Q: What does DFT-HSE06 give for Pb on the In site in HfTi₂In (No. 123) (substituted fraction x = 1/8)?
A: The density of states within about 0.4 eV of the Fermi level is 0.816 states/eV per atom.

Task: estimate the DFT-HSE06 result for Ti substituting for V in MnV2O4 (I41/amd) (1 in 8) (remark: not the ground state).
Answer: density of states within about 0.4 eV of the Fermi level 0.005 states/eV per atom, net spin moment of the cell 35 μB and largest spin moment on one atom 4.259 μB

Q: What does MS0 give for CsAlTe2 (C2/c)?
A: The mean electron effective mass is 0.70 electron masses.

Task: estimate the DFT-PBEsol result for a neutral vacant O site (next to 2 Ru) in 6H-perovskite Ba₃CaRu₂O₉ (30-atom host supercell, chemical potentials taken from the elemental phases) (remark: not the ground state; doubtful).
Answer: formation energy 3.25 eV